* titanium nitride, titanium-site scandium (Sc_Ti): RPBE (remark: not checked against measurements) relaxation volume 3.3 Å³, slope of the formation energy with tensile biaxial strain in the (001) plane -83 meV/%, slope of the formation energy with tensile strain under uniaxial stress along [100] -34 meV/%